Computed values

- Y₂CN₂O₂ (P3̄m1), shear strain of +4.5% between the [112̄0] and [11̄00] directions: SCAN+rVV10 energy relative to the unstrained structure 4.632 meV per atom, shearing stress 2.223 GPa
- Ba2SrPbSe4 (P2/m): DFT-LDA bulk modulus 49 GPa
- Cd₇S₅SeTe (R3m): DFT (PBEsol) density ρ 6.512 g/cm³, mean distance to the closest neighbouring atom 2.726 Å, cell length a 3.885 Å, lattice parameter c 67.51 Å, Cd-site bond distance averaged over the first neighbor shell 2.741 Å
- CsOsF₆ (R3̄): AM05 magnetic moment 0.38 Bohr magnetons per atom
- BaMg₂O₃ (Immm), at 12 gigapascals: DFT (PBEsol) lowest Γ-point phonon frequency excluding acoustic modes (imaginary reported as negative) 132.8 cm^-1, one-third of the trace of the high-frequency dielectric tensor 3.890, isotropically averaged refractive index n(λ → ∞) 1.972
- GeBiO₂I (I4mm): DFT (PBEsol) refractive index at 193 nm 1.741, extinction coefficient κ (λ = 193 nm) 1.966, isotropically averaged refractive index n(λ → ∞) 2.856
- PtPd₂Li (P4/mmm): HSE06 hybrid DFT bulk modulus 145 GPa
- RbScZnBr₆ (P312): TM V/N 33.7 Å³/atom